DFT results

Within r²SCAN, the V_{P}^× defect (next to 1 Al and 3 Ga) in ordered Ga0.5Al0.5P in R3m (supercell size: 32 atoms, reference: pure elements) is found to have a formation energy E_f of 3.79 eV. Within SevenNet-0 (machine-learned potential), the Ga_{As}^× defect (site 2 of 6) in Ga5AlAs6 in P3m1 (supercell size: 36 atoms, reference: pure elements) is found to have a formation energy E_f of 1.40 eV. The V_{Si}^× defect (site 4 of 5) in ordered Si0.5Ge0.4Sn0.1 in Imm2 (supercell size: 50 atoms, reference: pure elements) was studied in r²SCAN, where its formation energy E_f equals 1.02 eV. The V_{Sb}^× defect (site 4 of 5) in BiSb5S4Te5 in P1 (supercell size: 30 atoms, reference: pure elements) was studied in PBE+D3(BJ), where its formation energy E_f equals 1.62 eV. Within r²SCAN, the V_{S}^× defect in Li3PS4 in I-42m (supercell size: 32 atoms, reference: pure elements) is found to have a formation energy E_f of 1.93 eV. Within RPBE, the V_{Mn}^× defect in MnTiO3-II (supercell size: 40 atoms, reference: pure elements) (remark: doubtful: it includes the strain energy of another functional's geometry) is found to have a formation energy E_f of 1.70 eV. The Sb_{Bi}^× defect in kyawthuite (BiSbO4) (supercell size: 36 atoms, reference: pure elements) was studied in PET-OMat-S (machine-learned potential), where its formation energy E_f equals -0.05 eV. Within SevenNet-0 (machine-learned potential), the V_{Si}^× defect (site 2 of 2) in LaSi2TaO8 in I-4m2 (supercell size: 48 atoms, reference: pure elements) is found to have a formation energy E_f of 8.84 eV. Within PBEsol, the V_{Al}^× defect in InGa3Al2P6 in P-4m2 (supercell size: 24 atoms, reference: pure elements) is found to have a formation energy E_f of 4.81 eV. Within PBEsol, the V_{Al}^× defect in ordered Ga1.5Al0.5NP in Cm (supercell size: 32 atoms, reference: pure elements) is found to have a formation energy E_f of 3.78 eV. Within PBEsol, a neutral Cr vacancy (site 2 of 3) in Cr2S3 in R-3 (30-atom cell, Cr-rich) is found to have a formation energy E_f of 2.42 eV. The V_{Zr}^× defect in ScZrCu2 in P4/mmm (supercell size: 32 atoms, reference: pure elements) was studied in PBEsol, where its formation energy E_f equals 2.02 eV.